| crystal | space group | system | theory | remark | result | experimental value |
|---|---|---|---|---|---|---|
| CsKZnSn | P21/m | Rb substituting for Cs, 1 in 8 | PBEsol | - | lattice constant a 6.500 Å; lattice constant b 6.397 Å; lattice constant c 7.634 Å; mean distance from the doped site to its 14 nearest neighbours 3.991 Å; change in volume per atom -0.409 % | - |
| MgPSe3 | - | silicon at the phosphorus position (SiP) in a sheet, 25% Si | r²SCAN | - | height between the outermost atoms 3.520 Å; mean distance from the doped site to its 4 nearest neighbours 2.244 Å; change in area per atom -0.195 % | - |
| zinc-blende scandium(III) nitride | - | - | optB86b-vdW | - | longitudinal speed of sound in a polycrystal 7.753 km/s; transverse speed of sound in a polycrystal 3.574 km/s; elastic Debye temperature 492.4 K | ScN (Fm-3m): Debye temperature 721 K |
| Sr3Pd3Si | P-1 | neutral palladium vacancy (VPd) (next to 3 Si), 28-atom cell | r²SCAN | - | mean outward shift of the defect site's first shell of neighbours 0.039 Å; largest shift of a host atom 0.217 Å | - |
| Fe6ZnInN2 | Fm-3m | neutral iron antisite on the indium site (FeIn), 40-atom cell | PBEsol+DMFT | - | largest lasting moment of a d shell in the paramagnet 2.724 μB; largest instantaneous moment of a d shell 2.929 μB | - |
| Ta2Nb7 | C2/m | (010) surface plane, 9.3 Å film | HISS | - | calculated band gap 0.0 eV | - |
| TaNb3O10 | P1 | neutral Nb vacancy (site 1 of 3), 28-atom cell | PBEsol | doubtful: it relaxed to a cell whose proportions differ from the given one's by over 8% | net spin moment of the cell 1 μB; largest spin moment on one atom 0.370 μB | - |
| Hf2Rh6C | Fm-3m | neutral hydrogen interstitial (H_i), 36-atom cell | mBEEF | - | density of states within about 0.4 eV of the Fermi level 0.489 states/eV per atom | - |
| IrPt2CuAl8 | C222 | neutral copper antisite on the platinum site (CuPt) (next to 8 Al and 2 Ir), 36-atom cell, from the pure elements | PBEsol | - | defect formation energy 1.2 eV | - |
| CoNi6Cu | P4/mmm | zinc at the nickel position (ZnNi) (next to 4 Co and 8 Ni), 1 in 24 | N12 | - | density of states within about 0.4 eV of the Fermi level 1.309 states/eV per atom; spin polarisation near the Fermi level -55.39 %; net spin moment of the cell 16.96 μB; largest spin moment on one atom 1.571 μB | - |
| ZrHgS2 | R-3m | - | PET-MAD-S 1.6 (machine-learned potential) | - | lowest optical phonon at the zone centre (negative if imaginary) 12.10 cm⁻¹ | - |
| CoPtO3 | Cmmm | - | HSE06 | - | largest spin moment on one atom 2.740 μB | - |
| MgAg2SiTeS3 | Cm | - | HSE06 | - | mean electron mass 0.23 m_e | - |
| NiCu2Al | P4/mmm | indium at the aluminum position (InAl), 1 in 8 | r²SCAN | - | substitution energy 1.2 eV | - |
| LaZnSi | I41md | (110) surface plane, 4.5 Å film | HISS | - | calculated band gap 0.0 eV | - |
| La4CoBi2 | I4/mmm | - | PBEsol | - | density of states within about 0.2 eV of the Fermi level 0.819 states/eV per atom; shear modulus (Hill average) 25.25 GPa; Young's modulus (Hill average) 65.72 GPa; elastic constant C11 91.08 GPa; elastic constant C12 33.49 GPa; elastic constant C13 36.73 GPa | - |
| YIn7 | Fm-3m | thallium at the indium position (TlIn) (next to 10 In and 2 Y), 1 in 28 | r²SCAN | - | substitution energy 0.2 eV | - |
| LiSr3Ru2O9 | P-3 | W substituting for Sr (site 1 of 2), 1 in 9 | r²SCAN | - | change in volume per atom 2.478 % | - |
| VAu3 | P63/mmc | (0001) surface plane, 6.9 Å film | MS-PBEl | not the ground state; doubtful: it includes the strain energy of another functional's geometry | surface energy 0.9 J/m2 | - |
| Zr8Au | I4/mmm | (100) surface plane, 9.6 Å film | HSE06 | - | density of states within about 0.2 eV of the Fermi level 0.871 states/eV per atom | - |
| HfZrVS6 | R3 | - | PBEsol+SOC | - | net moment 0.1 μB/atom | - |
| K2NaMnCl6 | I4/m | neutral chlorine vacancy (VCl) (2-fold site), 30-atom cell | r²SCAN | - | net spin moment of the cell 13 μB; largest spin moment on one atom 4.184 μB | - |
| Ta2WMo2 | Fmm2 | - | MS0 | - | density of states within about 0.2 eV of the Fermi level 0.548 states/eV per atom | - |
| Mg5AgSn4 | P4/mmm | neutral hydrogen interstitial (H_i), 40-atom cell, from the pure elements | PBEsol+D3(BJ) | doubtful: it includes the strain energy of another functional's geometry | defect formation energy 0.4 eV | - |